We ran r²SCAN on Al$_\text{Si}$ in Sc$_5$SiTe$_4$ (space group I4/m, tetragonal) (1 in 4) and found that its a is 9.247 angstrom, its lattice parameter c is 5.792 angstrom, its avg. dopant–NN distance (6 neighbors) is 2.807 angstrom and its relative change in volume per atom is 0.418 %. When a neutral Se vacancy (3-fold site) in Ba2Ag2Se3 (space group P-1) (28-atom cell, from the pure elements) is calculated with r2SCAN-L (remark: doubtful: it includes the strain energy of another functional's geometry), the formation enthalpy is 3.05 eV. When a neutral Te vacancy (next to 1 Cd, 2 Mg and 1 Zn) in Mg2CdZnTe4 (space group Amm2) (48-atom cell, from the pure elements) is calculated with AM05 (remark: doubtful: it includes the strain energy of another functional's geometry), the formation enthalpy is 2.79 eV. When Fe$_2$Sc$_4$SiGe$_3$ (space group Cm, monoclinic) is calculated with r²SCAN, the N(E) within ~0.4 eV of E$_F$ is 0.690 states/eV per atom, the degree of spin polarisation around E$_F$ is -19.63 %, the largest local magnetic moment (spin contribution) is 2.334 Bohr magnetons and the mixing enthalpy with respect to Immm FeSc$_2$Si$_2$ and Immm FeSc$_2$Ge$_2$ is 3.467 meV/atom. When Ag5BiTe6 (space group C2/m) is calculated with PBEsol, the calculated energy gap is 0.00 eV. We ran LAK on the (100) facet of mercury sulfide (HgS) (space group Pmn2$_1$, orthorhombic) (15.3 Å film) (remark: doubtful: it includes the strain energy of another functional's geometry) and found that its γ$_{surf}$ is -0.10 J/m2. We ran r²SCAN on Mg$_2$Cd$_2$S$_3$Te (space group P3m1, trigonal) and found that its average volume per atom is 26.3 Å³/atom. We ran HSE06 on Pb$_2$CdSSe$_2$ (space group I4mm, tetragonal) and found that its average volume per atom is 26.6 Å³/atom. When W2Mo3S10 (space group Cm) is calculated with rVV10, the directionally averaged hole effective mass (harmonic mean) is 0.713 m0, the G$_{VRH}$ is 36.94 GPa, the Young's modulus E in the Hill approximation is 91.53 GPa and the Poisson's ratio (Voigt–Reuss–Hill average) is 0.239. When Lu$_3$Te$_2$SeH$_3$ (space group R32, rhombohedral) is calculated with PBEsol, the incompressibility is 84 GPa. When the (110) facet of V$_4$Mo$_5$ (space group C2/m, monoclinic) (7.4 Å film) is calculated with HSE06, the calculated energy gap is 0.00 eV. When CdIn2SnP4 (space group I-42m) is calculated with r²SCAN, the m$_e$* is 0.07 m0. When Pb substituting for Au (site 2 of 2) in TlAu3O6 (space group C2/m) (1 in 9) is calculated with WC, the calculated highest occupied to lowest unoccupied eigenvalue gap is 0.046 eV. When the (110) facet of TiRuIrAl (space group F$\bar{4}$3m, cubic) (12.8 Å film) is calculated with LDA (remark: doubtful: it includes the strain energy of another functional's geometry), the γ$_{surf}$ is 2.94 J/m2. When Hf$_\text{Ca}$ (site 2 of 3) in Sr$_3$Ca$_5$ (space group Cmmm, orthorhombic) (1 in 20) is calculated with optB88-vdW, the N(E) within ~0.4 eV of E$_F$ is 1.376 states/eV per atom. When the (110) facet of MnCoPtAl (space group F$\bar{4}$3m, cubic) (8.4 Å film) is calculated with LDA (remark: doubtful), the degree of spin polarisation around E$_F$ is -16.32 %.